Computed values

crystal  system  method  remark  result
hydroxylated (101) face of α-cristobalite (SiO<sub>2</sub>) bearing 4.9 Q³ silanols per nm²  etch step (*O)3Si(NH2) + HF(g) + H2O(g) → (*O)2SiF(NH2) + *OH + H2O(g) (HF breaking the Si-O back bond, with H2O as the proton's relay), simulation cell of 1.63 nm²  HSE06-D3(BJ)//r²SCAN+rVV10 with a ωB97M-V cluster correction  r2SCAN+rVV10 missed its lab check on barriers  activation barrier (from the adsorbed state) 1.08 eV; transition-state energy (relative to the separated reactants) -0.15 eV; reverse barrier (from the adsorbed products) 0.06 eV
slab of Si(111) whose top-layer atoms are each capped with one H  etch step (*Si)SiH2Cl → *SiCl + SiH2(g) (SiH2 leaving), simulation cell of 1.15 nm²  rev-vdW-DF2//r²SCAN+rVV10  r2SCAN+rVV10 missed its lab check on barriers; a lower path may exist; the products lie above the transition state; the saddle covers only part of the step; the saddle may be that of another motion  activation barrier 2.16 eV; overall barrier (largest rise from any state to a later one, desorption included) 2.71 eV